Simulation summary

Mn3Co4Si [I4/mmm]
functional: DFT-LDA
remark: doubtful: it includes the strain energy of another functional's geometry
E_f: -0.11 eV per atom

SrNiAuAg [R3m, no. 160]
functional: GGA-PBEsol
lowest Γ-point phonon frequency excluding acoustic modes (imaginary reported as negative): 65.80 1/cm

Mg2Zn3Se5 [I4/mmm, no. 139]
functional: MACE-MPA-0 (machine-learned potential)
cell volume per atom: 19.9 Å³ per atom

SrSnSeTe [Pmm2, no. 25]
functional: OFR2
directional harmonic mean hole mass ⟨1/m_h*⟩⁻¹: 0.121 m_e

LiAlC2O6 [R-3, no. 148]
functional: r2SCAN meta-GGA
calculated density: 2.965 g/cm³
mean nearest-neighbour (NN) spacing: 1.437 angstrom
a-axis length: 4.527 angstrom
unit-cell parameter c: 14.57 angstrom
average distance from the Li site to its 6 nearest neighbors: 2.174 angstrom

LiScNiPb [F-43m, no. 216]
functional: GGA-PBEsol
E_f: -0.45 eV per atom

LaCu3Al2 [P6/mmm, no. 191]
functional: DFT-LDA
remark: doubtful
N(E) within ~0.2 eV of E_F: 0.437 states/eV per atom

Sc4Rh4TeS3 [P-43m]
functional: r2SCAN meta-GGA
maximum phonon frequency at Γ (simulation cell): 293.2 1/cm
ΔE_mix vs. F-43m ScRhTe and F-43m ScRhS: 40.00 meV per atom

Li3Nb3Fe2OsSn3 [Imm2, no. 44]
functional: r2SCAN meta-GGA
remark: doubtful
directional harmonic mean hole mass ⟨1/m_h*⟩⁻¹: 0.755 m_e

CdZn4S4Se [R3m]
functional: PET-MAD-S 1.6 (machine-learned potential)
E_f: -0.92 eV per atom

Ag3Te2 [P-3m1]
functional: r2SCAN meta-GGA
E_f: -0.05 eV per atom

LaPtSb [F-43m]
functional: r2SCAN meta-GGA
CBM effective mass: 0.03 m_e